zinc-blende scandium mononitride by r²SCAN (remark: doubtful: it includes the strain energy of another functional's geometry) → energy relative to the rocksalt structure 348.4 meV/atom
ScAs (scandium arsenide) [F-43m, #216] by MACE-MPA-0 (machine-learned potential) → energy relative to the rocksalt structure 482.7 meV/atom
BaS (barium sulphide) [P63/mmc, #194], starting from the NiAs-type structure by DFT-LDA → energy relative to the rocksalt structure 101.3 meV/atom
TlI-type thallium(I) chloride [Cmcm, #63] by GGA-PBE → energy relative to the rocksalt structure 19.50 meV/atom
wurtzite aluminum nitride [P63mc, #186] by GGA-PBEsol (remark: doubtful) → energy relative to the rocksalt structure -103.6 meV/atom
α-cesium chloride by PET-MAD-S 1.6 (machine-learned potential) → energy relative to the rocksalt structure -10.36 meV/atom
zinc-blende magnesia by SevenNet-0 (machine-learned potential) → energy relative to the rocksalt structure 95.74 meV/atom
MgS (magnesium sulphide) [F-43m, #216] by GGA-PBEsol → energy relative to the rocksalt structure 78.26 meV/atom